r2SCAN run on In₂AsN (P4/mmm), at 8 GPa finished: density of states within about 0.2 eV of the Fermi level = 0.358 states/eV per atom, mean Fermi velocity = 5.414 10⁵ m/s
r2SCAN run on NaZnTeH (R3̄m) finished: lowest optical phonon at the zone centre (negative if imaginary) = 40.47 cm⁻¹, mean electronic relative permittivity = 5.365, long-wavelength refractive index (mean over directions) = 2.316, birefringence (extraordinary less ordinary index) = -0.395
r2SCAN run on stannite Cu₂CdSnS₄, -1.2% uniaxial strain along [001] finished: lattice constant a = 5.608 Å, lattice constant c = 10.75 Å, density = 4.777 g/cm³, mean distance to the nearest neighbour = 2.355 Å, shortest distance from Cu to its first shell of neighbours = 2.310 Å, longest distance from Cu to its first shell of neighbours = 2.310 Å; vs experiment: unstrained Cu2CdSnS4 (stannite, I-42m): a = 5.586, c = 10.834 Å (300 K); unstrained Cu2CdSnS4 (tetragonal, I-42m): density = 4.766 g/cm³ (X-ray density)
PET-OMAD-S (machine-learned potential) run on PbGe8Si3 (P3m1), at 1 GPa finished: volume = 22.9 Å³/atom
optB86b-vdW run on NbPSe (Immm) finished: density of states within about 0.2 eV of the Fermi level = 0.519 states/eV per atom
PBE0-1/3 run on ordered Ba₀.₅Sr₀.₅O₂ (Amm2) finished: volume = 19.2 Å³/atom
HSE06 run on Ta₂MoSe₄Te₂ (P3m1) (remark: doubtful: it includes the strain energy of another functional's geometry) finished: formation energy = -0.70 eV/atom
PBEsol run on IrRhHgGa (F-43m) finished: lowest optical phonon at the zone centre (negative if imaginary) = 120.1 cm⁻¹
LDA run on ordered TiS₀.₅Se₁.₅ (P1̄) (remark: doubtful: it includes the strain energy of another functional's geometry) finished: formation energy = -1.19 eV/atom
r2SCAN+SOC run on YZn2Al3 (P6/mmm) finished: density of states within about 0.2 eV of the Fermi level = 0.382 states/eV per atom
PBEsol+D3(BJ) run on In₂Al₅As₄Bi₃ (R3m), on the lattice of In2Al5As4Sb3 finished: density of states within about 0.4 eV of the Fermi level = 0.097 states/eV per atom
HSE06 run on Ga₃BP₄ (P4̄m2), +2.25% biaxial strain in the (001) plane finished: computed smallest direct gap = 1.377 eV, energy relative to the unstrained cell = 9.941 meV/atom, mean in-plane stress, positive in tension = 3.825 GPa
LDA run on Heusler Co₂FeSn finished: density of states within about 0.2 eV of the Fermi level = 1.621 states/eV per atom, mean Fermi velocity = 1.703 10⁵ m/s, spin polarisation near the Fermi level = -74.31 %, largest spin moment on one atom = 2.629 μB
HSE06 run on ZnCd2STe2 (P3m1) finished: computed band gap = 0.80 eV
r2SCAN run on Ra₂AsI (R3̄m), -2% uniaxial strain along [11-20] finished: energy relative to the unstrained cell = 1.898 meV/atom, uniaxial stress, positive in tension = -0.656 GPa
RPA@r2SCAN run on HfTiNiSi₃ (Amm2) finished: formation energy = -0.42 eV/atom